CuTaO₃ [R3̄c] by DFT-PBE (remark: doubtful) -> direction-averaged optical dielectric constant 9.424, mean long-wavelength refractive index 3.070
MgZn3O4 [P3m1], +4.5% uniaxial strain along [0001] by DFT-PBEsol (remark: doubtful) -> direction-averaged optical dielectric constant 4.629
Tl₃AsS₃ [R3m], under biaxial strain of -2% in the (112̄0) plane by DFT-PBEsol (remark: doubtful) -> direction-averaged optical dielectric constant 11.63, mean long-wavelength refractive index 3.410
cubic boron nitride by PBE+D4 -> direction-averaged optical dielectric constant 4.599; vs experimental value: electronic permittivity = 4.5 (cubic, 300 K)
rocksalt caesium iodide by DFT (LDA) -> direction-averaged optical dielectric constant 3.043, mean long-wavelength refractive index 1.744, ne − no 0.000; vs experimental value: CsI (Pm-3m): electronic permittivity = 3.09 (298 K), refractive index = 1.74 (infrared)
WMoSe2Te2 [P-6m2], -2.25% biaxial strain in the (0001) plane, other dimensions held by PBE+D3(BJ) (remark: doubtful) -> direction-averaged optical dielectric constant 17.63
Mg₂LaTe₃F [P6̄m2], under biaxial strain of +2.4% in the (0001) plane by DFT-PBEsol (remark: doubtful) -> direction-averaged optical dielectric constant 8.639
anti-K2NiF4-type Ca₄Bi₂O, +1.5% strain applied along the [001] axis by DFT-PBEsol (remark: doubtful) -> direction-averaged optical dielectric constant 11.75, mean long-wavelength refractive index 3.428